First-principles data

Ge interstitial at the 90° Shockley partial dislocation in Si (space group Fd-3m) (Burgers vector 1/6⟨112⟩, line along ⟨110⟩, glide plane (111), core structure: glide set, with the single-period reconstruction, one defect per 15.4 Å of line) was studied in DFT-r2SCAN (remark: this method missed its lab check; the clean core has a lower form, which was corrected for), where its dislocation binding energy for a Fermi level 0.08 eV above the valence band maximum, positive if attractive equals 1.50 eV and its dislocation binding energy for a Fermi level 0.59 eV above the valence band maximum, positive if attractive equals 2.25 eV. Within dielectric-dependent r2SCAN hybrid on r2SCAN geometries, substitutional Ta on the Si site at the C core of the vacancy Frank partial in SiC (space group P63mc) (polytype 4H, Burgers vector b = 1/4[0001], line sense ⟨11-20⟩, fault lying in (0001), best core structure located, defects 12.3 Å apart along the core) (remark: the same calculation in r2SCAN missed its lab check in Si) is found to have a defect–dislocation binding energy for q = +1, positive for attraction of 1.98 eV. Within DFT-r2SCAN, substitutional Cr on the Ga site at the As-core undissociated 60° dislocation in GaAs (space group F-43m) (Burgers vector 1/2⟨110⟩, line along ⟨110⟩, glide plane (111), core structure: glide set, with a 5/7 ring and a single period, one defect per 16.0 Å of line) (remark: this method missed its lab check in Si) is found to have a dislocation binding energy with the Fermi level at the middle of the band gap, positive if attractive, defect charge -1 in the bulk and 0 at the dislocation core of 1.08 eV, a defect–dislocation binding energy for q = 0, positive for attraction of 0.91 eV and a defect–dislocation binding energy for q = -1, positive for attraction of 0.80 eV.